At the RPA on RPBE's orbitals, for r2SCAN+rVV10's lowest face level, wurtzite CdTe shows a surface energy by the RPA of 0.31 J/m². At the r2SCAN level, RhRuS4 (No. 14) shows a bulk modulus of 154 GPa.